DFT results

compound & symmetry & system & method & calculated lowest direct bandgap [eV] \\
\hline
ordered Sn0.25Si0.75C & P-43m & uniaxial strain ∥ [111]: -1.2% & DFT (r2SCAN) & 2.030 \\